Computed values

Formula; Space group; Case; Method; Remark; Result
a-InGaZnO (In:Ga:Zn = 3:1:1); -; "O atom (bonded to 2 In, 1 Ga and 1 Zn; 2.74 Å from the defect) at an O vacancy (charge 0; the missing O was bonded to 1 In and 2 Ga; nearest metals Ga at 1.6 Å, In at 1.7 Å, Ga at 2.4 Å, Zn at 2.6 Å and In at 3.4 Å)"; HSE06 on r2SCAN geometries; "such values missed their lab check; a learned potential made the glass"; oxygen-17 quadrupolar coupling C_Q -2.17 MHz
amorphous InZnO_x (In/Zn = 2/1); -; "O atom (bonded to 2 In and 2 Zn; 3.15 Å from the defect) at interstitial H (charge +1; as a hydroxyl; nearest metals Zn at 2.3 Å, In at 2.6 Å, In at 2.7 Å, In at 2.8 Å and In at 2.8 Å)"; LAK on r2SCAN geometries; "such values missed their lab check; a learned potential made the glass"; oxygen-17 quadrupolar coupling C_Q 1.31 MHz
one Ge-for-Si substitution 4.4 Å deep in tetragonal MoSi₂(112) with Si termination; -; -; rev-vdW-DF2; -; "vertical position of Ge above the clean surface's outermost atoms -4.33 Å; Ge off-centering distance 0.03 Å; shortest Ge–Mo distance 2.62 Å; shortest Ge–Si distance 2.65 Å; Bader effective charge of Ge -0.15 e; maximum displacement of the host atoms 0.08 Å"
amorphous SiO₂ film surface with an areal OH density of 4.1/nm²; -; "tricarbonyl(trimethylenemethane)ruthenium adsorbed on a full inhibitor layer of acetic acid (bound by AcOH + OH* → C2H3O2* + H2O; 3.4 per nm²), A = 1.45 nm² per cell"; transition-state theory on optB88-vdW//r2SCAN+rVV10; "not checked against measurements; one patch of a glass that a learned potential made; the slab has a lower form; with estimated vibrations"; "Arrhenius activation energy E_a,des for desorption of the intact molecule, T = 250 °C 0.68 eV; log10 of the first-order rate constant for molecular desorption in s⁻¹ at 150 °C 9.4; log10 of the first-order rate constant for molecular desorption in s⁻¹ at 250 °C 11.0; log10 of the first-order rate constant for molecular desorption in s⁻¹ at 350 °C 12.0"
CH3 adsorbed on Si-terminated Mo5Si3(110); -; -; rev-vdW-DF2; this method missed its lab check on binding energies; "harmonic free energy of adsorption at 10 Pa and 200 °C -1.09 eV; harmonic free energy of adsorption at 10 Pa and 300 °C -0.84 eV; harmonic free energy of adsorption at 10 Pa and 400 °C -0.59 eV"
clean (111) surface of copper; -; S atom (bonded to 3 O and C) of intact adsorbed MeSO3H, adsorbed at an areal density of 1.14/nm²; PBEsol ΔSCF on r2SCAN+rVV10 geometries; not checked against measurements; core-level S 2p3/2 binding-energy shift (relative to S bonded to 3 O and C in gaseous MeSO3H, after adding the adsorbate-free surface's work function) -1.48 eV
S segregated to the coincidence interface between Cu(111) and N-terminated wurtzite AlN(0001̄); -; solute coverage 1 atom per 0.72 nm², 13:9 coincidence cell, 13.9° rotation, AlN strained -2.2% and -2.2%; RPBE; "the same calculation in r2SCAN missed its lab check; an idealized interface, with no sites tried inside the AlN; the fracture surfaces are metastable; the conductor would break within itself first; includes a transfer of charge that parted faces wouldn't have"; ΔW_sep per solute atom (Rice-Wang), solute on the AlN fracture surface, negative for embrittlement -1.31 eV
amorphous H₁₂Si₁₀₈ (a-Si:H, 10 at.% H); -; one CO molecule, bottleneck of one simulation box, all-Si ring of size 11, nearest atom of the unperturbed glass 1.27 Å from the center, minimum guest–host separation r(C···H) = 2.22 Å; transition-state theory on r2SCAN+rVV10; "not checked against measurements; a learned potential made the glass; for the intact gas, which may also react with the glass; the gas is partly an ion, which semilocal DFT favours; uncertain by an order of magnitude or more; a real film may be far more permeable"; "decadic logarithm of the gas permeability coefficient in mol·m⁻¹·s⁻¹·Pa⁻¹ for that cell at infinite dilution and 25 °C -53.6; decadic logarithm of the gas permeability coefficient in mol·m⁻¹·s⁻¹·Pa⁻¹ for that cell at infinite dilution and 200 °C -39.6; decadic logarithm of the gas permeability coefficient in mol·m⁻¹·s⁻¹·Pa⁻¹ for that cell at infinite dilution and 400 °C -32.5"
ZrO₂ (zirconia); P4₂/nmc, #137; Mn_{Zr}, μ_i = μ_i(pure element) for every species; r2SCAN with HSE06 band edges; not checked against measurements; "defect formation energy at mid-gap 6.12 eV; lowest-formation-energy charge state at midgap -1 e"
the gas-phase dissociative electron attachment e⁻ + SnCl3(OCH2CF3) → SnCl2(OCH2CF3)⁻ + Cl; -; -; PBE0-D3(BJ)//ωB97X-D3(BJ); not checked against measurements; thermochemical onset at 0 K -0.61 eV
clean (110) surface of molybdenum; -; Si atom (bonded to 3 H and N, and to 2 Mo of the surface) of intact adsorbed trisilylamine, adsorbed at an areal density of 0.89/nm²; RPBE ΔSCF on r2SCAN+rVV10 geometries; "its lab check passed, but had no case like this; partly dissociated, with a bond stretched by over 18%; at best metastable, as a reacted form is lower"; Si 2p3/2 BE (vs. E_F, one-point calibration to experiment) 100.46 eV
a-InGaZnO (In:Ga:Zn = 1:3:6); -; "Zn atom (bonded to 5 O; 3.66 Å from the defect) at interstitial H (charge -1; as H on metal; nearest metals Zn at 1.6 Å, Zn at 1.7 Å, Ga at 2.3 Å, Zn at 2.8 Å and In at 3.1 Å)"; r2SCAN meta-GGA; "not checked against measurements; a learned potential made the glass; usually not the lowest form at this charge; without the cell's charged background, about 0.2 eV higher per unit of positive charge; with the core hole its sign may differ"; "initial-state chemical shift of the Zn 1s binding energy from its mean in the defect-free film -0.32 eV; initial-state zinc 1s core-electron binding energy minus that of the same atom without the defect -0.04 eV"
SiCl₃CH₂CHCH₂ adsorbed on the Co/Si-terminated CoSi(100) surface; -; -; r2SCAN+rVV10//rev-vdW-DF2; "the same calculation in rev-vdW-DF2 missed its lab check on binding energies; an adsorbed state has a lower form, perhaps behind a barrier; the slab's lower magnetic state isn't used"; "harmonic free energy of adsorption at 10 Pa and 200 °C -0.34 eV; harmonic free energy of adsorption at 10 Pa and 300 °C -0.04 eV; harmonic free energy of adsorption at 10 Pa and 400 °C 0.26 eV"
amorphous In-Zn oxide (In:Zn = 1:3); -; "O atom (bonded to 4 Zn; 3.77 Å from the defect) at interstitial H (charge -1; as a hydroxyl; nearest metals Zn at 2.2 Å, In at 2.4 Å, Zn at 2.5 Å, In at 2.6 Å and Zn at 2.6 Å)"; r2SCAN meta-GGA; "such values missed their lab check; a learned potential made the glass; it may ionize in a larger cell; metals trap two of the electrons, and in HSE06 such forms are almost never as stable as charge +1; includes a lasting rearrangement of the glass"; "oxygen-17 quadrupolar coupling C_Q 3.00 MHz; electric field gradient asymmetry parameter 0.72"
MgO; Fm-3m; interstitial H, charge -1, Td symmetry, local vibrational mode: the only one, 3-fold degenerate; RPBE at r2SCAN's lattice; -; harmonic frequency 1714 cm-1
amorphous Ga-Zn oxide (Ga:Zn = 1:1); -; "H atom (neighbours Ga at 1.70 Å (which has 3 O), Zn at 1.70 Å (3 O); nearest O at 2.61 and 2.76 Å) at an O vacancy holding one H (charge 0; as H on metal; the missing O was bonded to 2 Ga and 2 Zn; nearest metals Zn at 1.9 Å, Ga at 2.1 Å, Ga at 2.1 Å, Zn at 2.3 Å and Zn at 3.2 Å)"; r2SCAN meta-GGA; "not checked against measurements; a learned potential made the glass; this form is never the stable one in HSE06"; "¹H a_iso 28.2 MHz; smallest-magnitude principal value of the ¹H hyperfine tensor 25.7 MHz; ¹H hyperfine coupling tensor principal component (intermediate in magnitude) 26.0 MHz; largest-magnitude eigenvalue of the ¹H hyperfine matrix 33.0 MHz"
clean, distorted cubic TaN(100) surface; -; "C atom (in CHO2; bonded to H and 2 O) of reacted HCOOH (split into CHO2 (on Ta) and H (on N)), adsorbed at an areal density of 0.65/nm²"; RPBE ΔSCF on r2SCAN+rVV10 geometries; "not checked against measurements; the thin slab distorts; the surface is metastable, as it has a lower form; the slab is probably too thin, so it may be 0.4 eV off; other products may be lower"; vacuum-referenced C 1s BE shift (WF of the adsorbate-free surface added) from C coordinated to H and 2 O in HCOOH vapor -4.92 eV
CaNiGa₂; Cmcm, #63; r2SCAN-optimized geometry with lattice parameters a < c < b; r2SCAN + SOC + Boltzmann transport with a constant mean free path; the same calculation in r2SCAN missed its lab check; "ordinary Hall coefficient R_0 at 295 K in a weak field parallel to a (negative for electron-like carriers) -0.314 ×10⁻¹⁰ m³/C; weak-field ordinary Hall coefficient at 295 K with the magnetic field along the b axis 2.71 ×10⁻¹⁰ m³/C; low-field ordinary Hall coefficient R_H at 295 K for B ∥ c -1.02 ×10⁻¹⁰ m³/C; ordinary Hall coefficient R_0 in the weak-field limit at 295 K, averaged over directions (negative for electron-like carriers) 0.457 ×10⁻¹⁰ m³/C"
the gas-phase reaction InMe2(CF3) → InMe(CF3) + Me; -; -; r2SCAN-D4//PBE0-D3(BJ); not checked against measurements; ΔH_diss(298 K) of the bond 239.4 kJ/mol
bare ruthenium(0001); -; "reaction HfI4 → HfI4* (between the inhibitors) at a full inhibitor layer of 3-hexyne (bound by hexyne → C6H9* + ½ H2; 3.2 per nm²), less one molecule per cell,, lateral cell area 1.57 nm², under 10 Pa of gas"; transition-state theory on rev-vdW-DF2//r2SCAN+rVV10; "not checked against measurements; from a constrained structure, not a true saddle; the inhibitors move aside, over an unknown barrier; the top may be a constrained point on the way into the layer; with estimated vibrations"; "base-10 logarithm of the per-site net rate in s⁻¹ at 150 °C, assuming no competing reactions -2.2; base-10 logarithm of the per-site net rate in s⁻¹ at 250 °C, assuming no competing reactions -1.9; base-10 logarithm of the per-site net rate in s⁻¹ at 350 °C, assuming no competing reactions -1.7"
cubic aluminum phosphide; -; F_{P}; r2SCAN with HSE06 band edges; a charge may not be stable; "zero-phonon line energy E_ZPL for capture of a hole by the defect with charge +1 1.19 eV; Franck–Condon shift for hole capture at charge +1 0.58 eV; mean phonon energy ħω for hole capture at q = +1 32 meV; HR factor S, lower limit (h⁺ capture, charge state +1) 18.0; classical barrier ΔE_b for non-radiative hole capture in the +1 charge state 0.16 eV; emission FWHM at 300 K for hole capture in charge state +1 0.43 eV"
WOF₄⁻ formation from gaseous WOF₄(AsH₃) by electron-induced dipolar dissociation with loss of AsH₃⁺; -; -; PBE0-D3(BJ)//ωB97X-D3(BJ); not checked against measurements; thermochemical onset at 0 K 7.76 eV
amorphous Al₂O₃ film surface with an areal OH density of 7.2/nm²; -; "reaction O-[C3H7Cl2Si]* + MoCl5 → O-MoCl4* + [C3H7Cl2Si]Cl at a full inhibitor layer of trichloro(propyl)silane (bound by Si(nPr)Cl3 + H* → SiC3H7Cl2* + HCl; 2.7 per nm²), A = 1.11 nm² per cell"; r2SCAN+rVV10; "not checked against measurements; one patch of a glass that a learned potential made; the slab has a lower form"; "TS energy relative to separated reactants 0.80 eV; activation barrier from the adsorbed state 1.63 eV; reaction energy to the adsorbed products, relative to the separated reactants -0.28 eV; reaction energy from the separated reactants to the separated products -0.15 eV"
La₂Ni₅C₃; P4/mbm, #127; r2SCAN-relaxed structure; HSE06 + Boltzmann transport with a constant relaxation time; the same calculation in r2SCAN missed its lab check on Hall coefficients for a constant mean free path; "ordinary Hall coefficient R_0 at 295 K in a weak field parallel to a (negative for electron-like carriers) 21.2 ×10⁻¹⁰ m³/C; low-field ordinary Hall coefficient R_H at 295 K for B ∥ c 71.3 ×10⁻¹⁰ m³/C; ordinary Hall coefficient R_0 in the weak-field limit at 295 K, averaged over directions (negative for electron-like carriers) 37.9 ×10⁻¹⁰ m³/C"